At the r2SCAN level, Ag2CaLa in P4/mmm, No. 123 shows an optical absorption per unit volume of a small spherical particle in water between 400 and 700 nm of 32 μm²/μm³ and an optical absorption per unit volume of a small spherical particle in water between 700 and 1350 nm of 6.5 μm²/μm³.
At the r2SCAN level, Mg2NbRh5B2 in P4/mbm shows an optical absorption per unit volume of a small spherical particle in water between 400 and 700 nm of 11 μm²/μm³ and an optical absorption per unit volume of a small spherical particle in water between 700 and 1350 nm of 5.7 μm²/μm³.
At the r2SCAN level, BaPb3Pt in I4mm, No. 107 shows an optical absorption per unit volume of a small spherical particle in water between 400 and 700 nm of 17 μm²/μm³ and an optical absorption per unit volume of a small spherical particle in water between 700 and 1350 nm of 4.6 μm²/μm³.
According to r2SCAN, CuInMg2 in P6_3/mmc, No. 194 has an optical absorption per unit volume of a small spherical particle in water between 400 and 700 nm of 7.4 μm²/μm³ and an optical absorption per unit volume of a small spherical particle in water between 700 and 1350 nm of 3.3 μm²/μm³.